ZrCo2B2 [P21/m]; r2SCAN; interband ε2 (3 eV): 13; interband ε2 (5 eV): 9.6
AlIr$_2$Ni$_2$Ti$_2$Zn [P-4m2]; r2SCAN; absorption of a small sphere in water (400 to 700 nm): 11 μm²/μm³; absorption of a small sphere in water (700 to 1350 nm): 4.4 μm²/μm³
TaMoCo4 [P-3m1]; r2SCAN; nearest neighbours (Co–Co): 2.33 Å; nearest neighbours (Mo–Co): 2.68 Å; nearest neighbours (Ta–Co): 2.76 Å
tribarium silicate [I4/mcm]; GW (G0W0@r2SCAN); calculated least direct gap: 5.75 eV; quasiparticle weight at valence top: 0.77; quasiparticle weight at conduction bottom: 0.85; calculated band gap with spin-orbit coupling: 5.70 eV; calculated least direct gap with spin-orbit coupling: 5.73 eV
La$_6$S$_3$Sb$_2$Si [C2/m]; r2SCAN+rVV10; plasma frequency: 3.21 eV; rms Fermi velocity: 5.70 ×10⁵ m/s; resistivity times mean free path: 28.1 ×10⁻¹⁶ Ω m²; lowest plasma frequency: 3.09 eV; highest plasma frequency: 3.30 eV; resistivity times mean free path along best axis: 26.8 ×10⁻¹⁶ Ω m²
Ge$_2$N$_2$O [Cmc2$_1$]; r2SCAN shifted to the HSE06 gap; onset of direct absorption at 1 per μm: 4.73 eV; calculated onset above band gap: 0.61 eV; onset of direct absorption at 10 per μm: 5.40 eV; direct absorption at 589 nm: 0.00 per μm; efficiency of an ideal solar cell 0.5 μm thick by direct absorption: 0.0 %
CaS$_6$Sr$_5$ [C2/m]; r2SCAN+rVV10; electron mass (at 2° from [10−1]): 0.43 m_e; electron mass (across that direction): 0.42 m_e
AgPdY [I4mm]; r2SCAN; formation energy: -0.58 eV per atom
Mo$_4$VW$_3$ [Pmmm]; r2SCAN; bulk modulus: 281 GPa
Na2TlNiO4 [P2/m]; r2SCAN+U; calculated band gap with spin-orbit coupling: 0.00 eV
HgS$_4$Y$_2$ [Fd-3m]; r2SCAN+rVV10; mean Bader charge (Y): 2.03 e; mean Bader charge (Hg): 0.69 e; mean Bader charge (S): -1.19 e
Cl$_8$Tl$_5$Y [C2]; r2SCAN+rVV10; energy above hull: 38 meV/atom; cohesive energy: 3.53 eV/atom; density: 5.62 g/cm³; formation energy with spin-orbit coupling: -1.568 eV/atom